First-principles data

hydroxylated (0001) surface of α-Al₂O₃ at a bridging OH coverage of 15.3 nm⁻², gain peak (mostly the O-H stretch of hydrogen-bonded OH bonded to two Al) in the infrared difference spectrum (after less before, reacting groups only, field normal to the surface, 20 cm-1 line width) of the step O-H* + SiH3(NSi2H6) → O-SiH3* + disilazane, A_cell = 1.4 nm² by r²SCAN+rVV10 (remark: not checked against measurements; the product may have lower forms) -> IR intensity gain per cell, expressed as a single line of equal peak height 52 km/mol
Ir(PF₃)₄ adsorbed on Ir(111) with an P precoverage of 5.0 nm⁻², lateral cell area: 1.61 nm² by optB88-vdW//rev-vdW-DF2 (remark: the same calculation in rev-vdW-DF2 missed its lab check on clean surfaces; an adsorbed state may be short-lived; the clean surface was searched harder than the layer) -> change in adsorbate binding energy from the clean surface (positive = weakened, negative = strengthened) 0.44 eV
amorphous SiO2 with 4.1 F per nm², etch step (*O)2SiF2 + HCl(g) → (*O)SiClF2 + *OH (HCl breaking the Si-O back bond; once the site has reacted with 1 HF), at the Si that starts bonded to F at 1.56, F at 1.57, O at 1.60 and O at 1.60 Å, whose 1.60 Å bond breaks, 1.45 nm² cell by HSE06-D3(BJ)//r²SCAN+rVV10 with a ωB97M-V cluster correction (remark: r2SCAN+rVV10 missed its lab check on barriers; one patch of a glass that a learned potential made; one site of one small amorphous model; the surface is metastable, as it has a lower form) -> activation energy from the adsorbed state 1.45 eV, transition-state energy relative to the separated reactants 1.19 eV, back-reaction barrier 1.01 eV, overall activation energy (maximum energy increase from any state to any subsequent state) 1.45 eV
clean Si(100)-p(2×2) asymmetric-dimer surface after addition of 13.5 F/nm², one impact of a neutral 25 eV H atom, normal impact, in-plane distance from the aim point 0.72 Å for F (height 1.0 Å) and 1.81 Å for Si (depth 0.2 Å), sample at 0 K, depths referenced to the topmost host atom, negative outward by r²SCAN molecular dynamics (remark: the slab is thin for this impact; one trajectory, not a mean) -> depth z of the projectile 0.1 fs into the simulation -3.74 angstrom, depth z of the projectile 1 fs into the simulation -3.11 angstrom, depth z of the projectile 2 fs into the simulation -2.48 angstrom, depth z of the projectile 2.9 fs into the simulation -1.85 angstrom, depth z of the projectile 3.8 fs into the simulation -1.23 angstrom, depth z of the projectile 4.8 fs into the simulation -0.62 angstrom